Simulation summary

[RPBE//rev-vdW-DF2] NH₂NH* → NH₂* + NH* on Ni(111) (remark: not checked against measurements): reaction energy E_rxn, non-interacting separate adsorbates = -1.23 eV
[rev-vdW-DF2] the reaction SiCl2OCH3* → SiClOCH3* + Cl* on Si-terminated HfSi(210) (axes b < c < a) (remark: not checked against measurements): reaction energy E_rxn, non-interacting separate adsorbates = -0.16 eV
[RPBE//rev-vdW-DF2] cleavage of Ni(PF₃)₂* into Ni(PF₃)* and PF₃* on δ-Ni₂Si(100) terminated by Ni (axis convention b < a < c) (remark: this method puts whole depositions too far uphill): reaction energy E_rxn, non-interacting separate adsorbates = -1.20 eV
[r2SCAN+rVV10//rev-vdW-DF2] reaction (Cp)* → cyclo[CCHCHCHCH]* + H* on Ir(211) precovered with 5.5 O per nm², 1.09 nm² cell (remark: not checked against measurements): reaction energy E_rxn, non-interacting separate adsorbates = 0.09 eV